Computed values

According to revPBE, a neutral missing Ag atom (V(Ag)) (site 7 of 10) in Ag10Cu2Sn3Sb in Pm (32-atom cell, chemical potentials of the pure elements) (remark: doubtful: it includes the strain energy of another functional's geometry) has an E_f of 0.25 eV.
According to DFT (LDA), neutral antisite S on the Mo sublattice (S(Mo)) (site 2 of 2) in WMo3S6Se2 in P-6m2 (36-atom cell, chemical potentials of the pure elements) (remark: doubtful: it includes the strain energy of another functional's geometry) has an E_f of 5.50 eV.
According to PET-MAD-S 1.6 (machine-learned potential), a neutral missing Cu atom (V(Cu)) in MgCu2 in Fd-3m (Cu-rich limit, 24-atom supercell) has an E_f of 1.23 eV.
According to SevenNet-l3i5 (machine-learned potential), a neutral missing Mg atom (V(Mg)) in MgSnSb2 in R3m (28-atom cell, chemical potentials of the pure elements) has an E_f of 1.52 eV.
According to DFT-PBE, a neutral missing S atom (V(S)) in Na3AgS2 in Ibam (24-atom cell, chemical potentials of the pure elements) (remark: doubtful: it includes the strain energy of another functional's geometry) has an E_f of 3.23 eV.
According to DFT-PBEsol, a neutral missing W atom (V(W)) in C40 tungsten disilicide (W-rich limit, 27-atom supercell) has an E_f of 2.19 eV.
At the SevenNet-0 (machine-learned potential) level, a neutral H interstitial defect (H(i)) in tantalum pentoxide in Cmmm (O-rich limit, 28-atom supercell) shows an E_f of 0.12 eV.
According to PET-OMat-S (machine-learned potential), a neutral missing Pb atom (V(Pb)) in lead sulfide in I4/mmm (Pb-rich chemical potentials, 32 atoms per supercell, biaxial ε_∥ = +2.25% in (001)) has an E_f of 2.26 eV.